[hybrid DFT (HSE06)] diamond cubic Si (Fd-3m), interstitial Zr, charge 0, spin 1, about C3v symmetry, nucleus: Si with 4 Si at 2.31 to 2.35 Å, 4.84 Å from the atom with the most spin, mean of 3 alike (remark: the ground state is unsure; not fully relaxed; the isotropic part lacks core polarization): weakest principal silicon-29 hyperfine coupling = -14.3 MHz, intermediate-magnitude principal value of the ²⁹Si hyperfine tensor = -14.4 MHz, ²⁹Si A-tensor eigenvalue of greatest magnitude = -16.0 MHz